| formula | space group | system | theory | remark | formation enthalpy [eV] |
|---|---|---|---|---|---|
| LaNi₂Al₃ | P6/mmm, No. 191 | Al_Ni×, 54-atom supercell, elemental reference states | r2SCAN+rVV10 | - | 0.3 |
| AgCu₂Al₅ | Cm, No. 8 | V_Cu× (next to 7 Al and 5 Cu), 24-atom supercell, elemental reference states | SCAN+rVV10 | doubtful: it includes the strain energy of another functional's geometry | 1.1 |
| LaTeO4F | C2/m | neutral Te vacancy, 28-atom cell, from the pure elements | HSE | doubtful | 5.8 |
| In2Ga3P5 | C2 | neutral P vacancy (site 1 of 3), 30-atom cell, from the pure elements | GGA-PBEsol | - | 2.8 |
| In₃Al₃P₄Sb₂ | P1, No. 1 | In_Sb× (next to 1 Al and 3 In), 24-atom supercell, elemental reference states | AM05 | doubtful: it includes the strain energy of another functional's geometry | 1.6 |
| Be₂Zn₄SSe₅ | P3m1, No. 156 | Be_Zn× (site 1 of 4), 48-atom supercell, elemental reference states | AM05 | doubtful: it includes the strain energy of another functional's geometry | -0.1 |
| CsLiCu₂Br₄ | I222, No. 23 | Csᵢ×, 32-atom supercell, elemental reference states | TM | doubtful: it includes the strain energy of another functional's geometry | -0.3 |
| Y₂Sc₂O | P4/mmm, No. 123 | Sc_Y×, 30-atom supercell, elemental reference states | HSE | doubtful: it includes the strain energy of another functional's geometry | 0.3 |
| Mg₄LaZn | Pmma, No. 51 | V_Mg× (next to 2 La, 8 Mg and 2 Zn), 24-atom supercell, elemental reference states | optB86b-vdW | doubtful: it includes the strain energy of another functional's geometry | 1.2 |
| Hf₃Zr₃PdSb₂ | P31m, No. 157 | Hf_Zr×, 27-atom supercell, elemental reference states | r2SCAN+SOC | doubtful: it includes the strain energy of another functional's geometry | 0.3 |
| Zr₂VAl₃ | R3̄m, No. 166 | Va_Al×, 24-atom supercell, elemental reference states | PET-OMat-S (machine-learned potential) | - | 2.6 |
| TaNb4C5 | R-3m | neutral Nb vacancy (site 1 of 2), 40-atom cell, from the pure elements | PET-OMAD-S (machine-learned potential) | - | 4.7 |
| NaSr₂LaS₄ | P2/m, No. 10 | V_Sr× (site 1 of 2), 32-atom supercell, elemental reference states | r²SCAN | - | 7.6 |
| CdSbO₃ | R3, No. 146 | V_Cd× (site 2 of 2), 30-atom supercell, elemental reference states | SevenNet-l3i5 (machine-learned potential) | - | 0.9 |
| Pd₂F₅ | P1̄, No. 2 | V_F× (site 5 of 5), supercell size: 28 atoms, chemical potential limit: F-rich | GGA-PBEsol | - | 2.7 |
| Pb₂SeTe | C2/m, No. 12 | Se_Pb× (site 1 of 2), 36-atom supercell, elemental reference states | BEEF-vdW | doubtful: it includes the strain energy of another functional's geometry | 1.8 |
| Sr₅InGa₅ | P6̄m2, No. 187 | Heᵢ×, 33-atom supercell, elemental reference states | vdW-DF2 | doubtful: it includes the strain energy of another functional's geometry | 1.4 |
| AuAg₁₂Sn₃ | Amm2, No. 38 | V_Ag× (site 2 of 7), 32-atom supercell, elemental reference states | HSE | doubtful: it includes the strain energy of another functional's geometry | 0.5 |
| VRh₂Ga | I4/mmm, No. 139 | Va_V×, 32-atom supercell, elemental reference states | vdW-DF2 | doubtful: it includes the strain energy of another functional's geometry | 0.2 |
| PtAgCu₆ | P4/mmm, No. 123 | Pt_Ag×, 32-atom supercell, elemental reference states | r2SCAN+SOC | - | -1.0 |
| V2W2CN3 | Fmm2 | neutral N vacancy (next to 4 V and 2 W), 24-atom cell, from the pure elements | r²SCAN | - | 3.5 |
| MgZnSiO₄ | C2/m, No. 12 | Zn_Mg× (site 1 of 2), 28-atom supercell, elemental reference states | r2SCAN+D3(BJ) | - | 3.2 |
| La2Ir3PtSn4 | P-4m2 | neutral Sn vacancy (site 3 of 3), 30-atom cell, from the pure elements | r²SCAN | - | 2.5 |
| GaAl₆P₃As₄ | P1̄, No. 2 | V_As× (next to 4 Al and 2 Ga), 28-atom supercell, elemental reference states | HSE | doubtful: it includes the strain energy of another functional's geometry | 0.2 |
| CsCl-type ScPd | - | V_Pd×, supercell size: 32 atoms, chemical potential limit: Sc-rich | HSE | doubtful: it includes the strain energy of another functional's geometry | 0.3 |
| LaNiCu2 | R3m | neutral Cu vacancy (6-fold site), 32-atom cell, from the pure elements | vdW-DF-C09 | doubtful: it includes the strain energy of another functional's geometry | 1.8 |
| Sr₂Ir₄ZnSn₃ | P4̄m2, No. 115 | Ir_Sn× (4-fold site), 30-atom supercell, elemental reference states | PET-OMat-S (machine-learned potential) | - | 1.3 |
| In₃Al₃As₄Sb₂ | Cm, No. 8 | Sbᵢ×, 36-atom supercell, elemental reference states | DFT-LDA | doubtful: it includes the strain energy of another functional's geometry | 2.4 |
| Sc₂Zr₂BiAs | I4mm, No. 107 | Zr_Bi×, 30-atom supercell, elemental reference states | DFT-LDA | doubtful: it includes the strain energy of another functional's geometry | 3.3 |
| Pt2S2SeTe | P3m1 | neutral S vacancy (site 4 of 4), 36-atom cell, from the pure elements | r²SCAN | doubtful: it includes the strain energy of another functional's geometry | 1.2 |
| HfI3 | P-31m | neutral Hf vacancy, 24-atom cell, I-rich | r2SCAN+D3(BJ) | - | -4.6 |
| TiPd5Si | P4/mmm | neutral Ti-on-Si antisite, 28-atom cell, from the pure elements | r2SCAN+SOC | doubtful: it includes the strain energy of another functional's geometry | 1.4 |